Computed values

When an O atom (bonded to 3 In and 1 Ga; 3.36 Å from the defect) at interstitial H (charge -1; as a hydroxyl; nearest metals In at 2.4 Å, In at 2.5 Å, In at 2.8 Å, In at 2.9 Å and In at 2.9 Å) in amorphous multicomponent oxide with In, Ga and Zn cations in a mole ratio of 4:1:1 is calculated with r2SCAN (remark: such values missed their lab check; a learned potential made the glass; it may ionize in a larger cell; metals trap two of the electrons, and in HSE06 such forms are almost never as stable as charge +1; includes a lasting rearrangement of the glass), the ¹⁷O quadrupole coupling constant (C_Q) is 1.15 MHz and the asymmetry parameter η of the electric field gradient tensor is 0.88.

When the gas-phase dissociative electron attachment e⁻ + ZnEt(NHtBu) → ZnEt + NHtBu⁻ is calculated with r2SCAN-D4//ωB97X-D3(BJ) (remark: not checked against measurements), the thermochemical reaction threshold ΔE(0 K) is 2.48 eV.

When the reaction RuO4 → RuO3* + O* on OH-covered Cu2O(100) (5.6 bridging OH per nm²), a model for native Cu oxide (supercell area 1.43 nm², p_gas = 10 Pa) is calculated with transition-state theory on optB88-vdW//r2SCAN+rVV10 (remark: r2SCAN+rVV10 missed its lab check on sticking probabilities; a lower path may exist; a spin crossing wasn't calculated; a structure isn't fully relaxed; an electron probably moves on adsorption; its electronic state is in doubt; the product can fall back, so it assumes a further step that takes 1 s; with estimated vibrations), the log10(r_net / s⁻¹) per site at 150 °C, competing reactions neglected is -13.0, the log10(r_net / s⁻¹) per site at 250 °C, competing reactions neglected is -10.7, the log10(r_net / s⁻¹) per site at 350 °C, competing reactions neglected is -9.2 and the log10(r_net / s⁻¹) per site at 450 °C, competing reactions neglected is -8.8.

We ran PBEsol on Ga-substituted wurtzite Al0.67Sc0.33N (25% cation-site substitution) (zero external stress, random alloy modelled by one Al20Sc16Ga12N48 SQS) and found that its ε_⊥^S (static, E ⊥ c) is 10.46 and its c-axis static dielectric constant, strain-clamped is 13.79.

When the reaction Rh(Cp)* + H* → Rh* + CpH* on Rh(111) is calculated with harmonic transition-state theory on rev-vdW-DF2 (remark: this method missed its lab check on barriers; the path may rise further; a lower path, on which other bonds change too, may exist; only an estimate, as no saddle converged), the log10 of the forward reaction rate per site in s⁻¹ at unit coverages and 200 °C is -4.4, the log10 of the forward reaction rate per site in s⁻¹ at unit coverages and 300 °C is -1.3, the log10 of the forward reaction rate per site in s⁻¹ at unit coverages and 400 °C is 0.9 and the log10 k_b (s⁻¹ per site, unit coverages) at 300 °C is 6.6.

We ran DD-PBE0 on H interstitial in an amorphous Ga-Zn mixed oxide (Ga:Zn = 2:1 by moles of metal) (remark: a learned potential made the glass; not checked against measurements) and found that its (+1/-1) transition level standard deviation over samples (most stable site per charge, only hydride configurations in the -1 state) is 0.21 eV and its sample-to-sample standard deviation of the ε(+1/-1) charge transition level, each charge state at its most stable site is 0.18 eV.

We ran transition-state theory on rev-vdW-DF2//r2SCAN+rVV10 on the reaction GaCl3(g) → GaCl2* + Cl* (dissociative adsorption) at the two atoms of one dimer (bare Si and bare Si) on Cl-terminated Si(001)-(2×1) except at the reaction site (lateral cell area of 2.36 nm²) (remark: r2SCAN+rVV10 missed its lab check on barriers; the saddle may be that of another motion) and found that its log10 k (s⁻¹) for barrier crossing from the adsorbed state, 1000 °C is 11.3.

We ran HSE06 on an N vacancy in a stack of amorphous ZrO2 between TiN(001) electrodes (in the electrode's outer plane at interface 1, at a site bonded to 5 Ti, 8.6×10¹³ per cm²) (remark: one site in one model; far spins add noise; not checked against measurements) and found that its defect formation energy for electrons exchanged with the electrode Fermi level, with respect to N2 molecules is 2.64 eV.